Simulation summary

cubic germanium (Fd-3m), lithium interstitial at the 90° Shockley partial, Burgers vector 1/6⟨112⟩, line along ⟨110⟩, glide plane (111), core structure: glide set, with the double-period reconstruction, one defect per 16.1 Å of line / r2SCAN (remark: this method missed its lab check in Si) / dislocation binding energy for a Fermi level 0.02 eV above the valence band maximum, positive if attractive: 0.28 eV / dislocation binding energy for a Fermi level 0.24 eV above the valence band maximum, positive if attractive: 0.28 eV
GaAs (F-43m), P on Ga's site at the As core of the 90° Shockley partial, Burgers vector 1/6⟨112⟩, line along ⟨110⟩, glide plane (111), core structure: glide set, with the double-period reconstruction, one defect per 16.0 Å of line / HSE06 on r2SCAN geometries (remark: the same calculation in r2SCAN missed its lab check in Si; the core shifts or is rebuilt, so it depends on the defects' spacing; includes the potential of a charged line, which depends on the cell) / dislocation binding energy for a Fermi level 0.25 eV above the valence band maximum, positive if attractive: 0.22 eV / dislocation binding energy for a Fermi level 1.11 eV above the valence band maximum, positive if attractive: 2.19 eV
cubic iridium (Fm-3m), Ti solute substituting for Ir at the edge dislocation with Burgers vector 1/2⟨110⟩, slip vector 1/2⟨110⟩ on (111), line sense along ⟨112⟩, one defect per 9.4 Å of dislocation length / PBEsol (remark: the same calculation in r2SCAN missed its lab check in other metals) / defect–dislocation interaction energy, with attraction counted as positive: 0.48 eV
hexagonal elemental ruthenium (P6_3/mmc), Ar_Ru at the prismatic ⟨a⟩ edge dislocation, Burgers vector b = 1/3⟨11-20⟩, dislocation line ∥ [0001], glide plane (1-100), defect spacing along the line 8.5 Å / PBEsol (remark: the same calculation in r2SCAN missed its lab check in other metals) / defect–dislocation interaction energy, with attraction counted as positive: 3.48 eV
Mo (Im-3m), Ge on Mo's site at the 1/2⟨111⟩ edge dislocation, Burgers vector 1/2⟨111⟩, line along ⟨112⟩, glide plane (110), one defect per 7.7 Å of line / PBEsol (remark: the same calculation in r2SCAN missed its lab check in other metals) / defect–dislocation interaction energy, with attraction counted as positive: 0.88 eV
hexagonal carborundum (P6_3mc), Si interstitial at the Si-core 30° basal Shockley partial dislocation, 4H polytype, Burgers vector 1/3⟨1-100⟩, line along ⟨11-20⟩, glide plane (0001), core structure: glide set, with its core atoms paired along the line, one defect per 12.3 Å of line / HSE06 on r2SCAN geometries (remark: the same calculation in r2SCAN missed its lab check in Si) / E_b to the dislocation (E_b > 0 attractive), E_F at midgap, q_core = +1, q_bulk = +2: 2.00 eV / defect–dislocation interaction energy at defect charge q = +2, with attraction counted as positive: 1.90 eV / defect–dislocation interaction energy at defect charge q = 0, with attraction counted as positive: 3.14 eV
Si (Fd-3m), interstitial Ni at the 30° Shockley partial, Burgers vector 1/6⟨112⟩, line along ⟨110⟩, glide plane (111), core structure: glide set, with its core atoms paired along the line, one defect per 15.4 Å of line / r2SCAN (remark: this method missed its lab check) / defect–dislocation interaction energy at defect charge q = 0, with attraction counted as positive: 0.64 eV
Ta (Im-3m), Mn on Ta's site at the 1/2⟨111⟩ edge dislocation, Burgers vector 1/2⟨111⟩, line along ⟨112⟩, glide plane (110), one defect per 8.0 Å of line / PBEsol (remark: the same calculation in r2SCAN missed its lab check) / defect–dislocation interaction energy, with attraction counted as positive: 0.73 eV